MACE-MPA-0 (machine-learned potential) predicts that Mg3Pb12S10Se3Te2 [Cm, monoclinic] (middle pair) has a pair association energy (negative favors association) of -0.049 eV.
DFT (r2SCAN) gives a neutral missing Ba atom (site 2 of 2) in Ba2PbSe4Sr [P2/m, monoclinic] (32-atom cell) an average outward movement of the atoms coordinating the defect site of 0.072 Å and a largest displacement of a host atom of 0.165 Å.
DFT (r2SCAN) gives a (110) slab of AgCoZr4 [P4/mmm, tetragonal] (6.8 Å film) an electronic density of states near the Fermi level (within about 0.2 eV) of 1.012 states/eV per atom, an electron spin polarization in an energy window around EF of 18.71 % and a maximum spin magnetic moment on a single atom of 1.467 Bohr magnetons.
hybrid DFT (HSE06) gives the (100) surface of UIr2Ge2 [P4/nmm] (4.1 Å film) (remark: not the ground state) a magnetic moment of 0.44 μ_B/atom.
DFT (r2SCAN) gives AlPd [P213, cubic] a lattice constant a of 4.865 Å, a crystallographic density Dx of 7.697 g/cc, a mean nearest-neighbour (NN) spacing of 2.555 Å and a smallest interatomic separation of 2.555 Å. When AlPd (P213) is measured, a = 4.867 Å (FeSi type (B20), high-temperature phase). When AlPd (rhombohedral, R-3) is measured, the density is 7.75 g/cm³ (298 K, X-ray density, X-ray diffraction).
Hartree-Fock gives Ag at the Ca position in dicalcium stannate (Ca2SnO4) [Pbam, orthorhombic] (1 in 8) a M_tot per cell of 1 Bohr magnetons and a maximum spin magnetic moment on a single atom of 0.791 Bohr magnetons.
DFT (LDA) gives IrO4Ru [I41md, tetragonal] an E_f of -1.34 eV/atom.
r²SCAN+rVV10 predicts that a neutral missing Cu atom in CuHf2InO6 [R3, rhombohedral] (70-atom cell, from the pure elements) has a formation energy E_f of -0.36 eV.
PET-OMat-S (machine-learned potential) predicts that GeLiLuNi [F-43m, cubic] has an isotropic shear modulus μ (Hill approximation) of 53.89 GPa, a Hill Young's modulus EH of 135.6 GPa, a C11 of 155.4 GPa, a C12 of 62.25 GPa, a C44 of 59.39 GPa and a ν_VRH of 0.258.
WC gives CuMoNbTi [F-43m, cubic] an electronic density of states near the Fermi level (within about 0.4 eV) of 0.898 states/eV per atom.
MS0 predicts that Ir3Mg2Sb [P-3m1, trigonal] (remark: doubtful: the average over energy may be far from the value at the Fermi level itself, and can even change the other way) has an electronic density of states near the Fermi level (within about 0.2 eV) of 0.473 states/eV per atom.
r²SCAN+D3(BJ) gives a neutral Se interstitial in Sn4GeSSe9 [P1] (30-atom cell, from the pure elements) (remark: doubtful: it includes the strain energy of another functional's geometry) a formation energy E_f of 1.39 eV.
DFT (r2SCAN) gives a (11-20) slab of AuPt2Sr6 [P-31m, trigonal] (3.7 Å film) a WF of 2.61 eV.
DFT (r2SCAN) gives Tl substituting for In in Ti5In2Bi [I4/mmm] (1 in 8) an electronic density of states near the Fermi level (within about 0.4 eV) of 0.876 states/eV per atom.
SevenNet-l3i5 (machine-learned potential) predicts that a neutral missing W atom (8-fold site) in B3W2 [Imm2, orthorhombic] (25-atom cell, B-rich) has a formation energy E_f of 1.74 eV.
rVV10 predicts that As4Br4S3Se [Cm, monoclinic] has an effective mass of electrons of 0.26 mₑ.
r²SCAN+SOC gives Ba at the Sr position (site 2 of 2) in Al3Sr2Zn [Cm, monoclinic] (1 in 8) an electronic density of states near the Fermi level (within about 0.4 eV) of 0.426 states/eV per atom.
DFT-PBEsol gives Sn at the Sb position (site 1 of 3) in AgBa2Sb4Zn3 [C222, orthorhombic] (1 in 12) a substitution energy of 0.08 eV.
DFT (r2SCAN) predicts that In3Te3Y10 [P-62m, hexagonal] has an electronic density of states near the Fermi level (within about 0.4 eV) of 0.702 states/eV per atom.
DFT (r2SCAN) predicts that In2O7Ti2 [C2/m, monoclinic] (remark: doubtful) has an effective mass of electrons of 0.88 mₑ.
DFT (r2SCAN) gives the (11-20) surface of hexagonal perovskite RbCoCl3 [P63/mmc] (6.9 Å film) a maximum spin magnetic moment on a single atom of 2.615 Bohr magnetons.
rev-vdW-DF2 predicts that a 2D sheet of mercury dibromide (HgBr2) [P-3m1, trigonal] (1 layer) has an ionization potential (IP) of 7.09 eV.
r²SCAN+SOC predicts that a neutral missing Ti atom (13-fold site) in CTaTi3 [C2/m, monoclinic] (30-atom cell) has an electronic density of states near the Fermi level (within about 0.4 eV) of 0.872 states/eV per atom.
PBEsol+DMFT predicts that Ag5CuNiZn [Pmmm, orthorhombic] has a largest persistent d-electron local moment in the paramagnet of 0.369 Bohr magnetons, a maximum instantaneous local moment of a d shell of 0.977 Bohr magnetons and a quasiparticle mass enhancement 1/Z of 1.769.